Calculated properties

Hf2ZrC3 in Immm, (010) surface, 4.6 Å film / PBEsol / mean distance to the nearest neighbour: 2.201 Å / distance between the film's outermost nuclei: 2.263 Å / shortest distance between two atoms: 2.193 Å
cubic cesium hexachlororhenate (Cs₂ReCl₆) in Fm3̄m / vdW-DF2 / calculated widest gap near the Fermi level: 0.926 eV / calculated gap between filled and empty levels: 0.926 eV
CdTiPAs in R3m, neutral As-on-P antisite, under +1% of biaxial strain in the (0001) plane (on the ordered crystal's own axes), 32-atom cell, from the pure elements / LDA (remark: doubtful: it includes the strain energy of another functional's geometry) / formation energy: 0.12 eV
In4Ga3AlN8 in Cm, neutral Cu interstitial, 32-atom cell / r2SCAN / calculated widest gap near the Fermi level: 1.003 eV / calculated gap between filled and empty levels: 0.000 eV
thorium monoantimonide (ThSb), (001) thin film, ca. 13 Å thick / PBEsol / work function: 3.66 eV
tetragonal PdHf₂ in I4/mmm, (110) slab, film thickness 11.5 Å / r2SCAN / work function: 3.99 eV
SnGeS4 in P3m1, neutral Sn vacancy, 24-atom cell / r2SCAN+D3(BJ) / mean outward shift of the defect site's first shell of neighbours: -0.245 Å / largest shift of a host atom: 1.184 Å
cubic cesium fluorosilicate (Cs₂SiF₆) in Fm3̄m, neutral Cu interstitial, periodic cell with 36 atoms / PBEsol / net spin moment of the cell: 1 μB / largest spin moment on one atom: 0.322 μB
L10 FeNi in P4/mmm, (110) slab, film thickness 10.5 Å / PBE (remark: doubtful: it includes the strain energy of another functional's geometry) / surface energy: 2.54 J/m2
Co4SiGe3 in Cm, (010) surface, 9.1 Å film / PBE / work function: 4.66 eV
monoclinic Ga₂Mg₄Ag₂Se₇S in Pm / r2SCAN / mean distance from S to its 4 nearest neighbours: 2.443 Å / mean distance from Se to its 4 nearest neighbours: 2.556 Å
monoclinic NiPt₃SiGe₃ in Pm / PBEsol / density of states within about 0.4 eV of the Fermi level: 0.296 states/eV per atom / shear modulus (Hill average): 65.49 GPa / Young's modulus (Hill average): 173.9 GPa
Ga₆Se₃Te₂S, neutral antisite Te on the Se sublattice (site 1 of 2) in a sheet, periodic cell with 36 atoms / WC (remark: doubtful) / ionization energy: 5.65 eV
tetragonal cadmium (Cd) in I4/mmm, (001) slab, film thickness 13.0 Å / r2SCAN / mean distance to the nearest neighbour: 2.955 Å / distance between the film's outermost nuclei: 11.57 Å / shortest distance between two atoms: 2.890 Å
CoAl in P-6m2 / PBEsol / density of states within about 0.2 eV of the Fermi level: 0.666 states/eV per atom / mean Fermi velocity: 4.407 10⁵ m/s / spin polarisation near the Fermi level: -11.64 % / largest spin moment on one atom: 0.626 μB
orthorhombic zirconium titanate (ZrTiO₄) in Pmc2₁, neutral vacancy on the O sublattice (next to 2 Ti), 24-atom supercell, elemental reference states / PBE / formation energy: 5.84 eV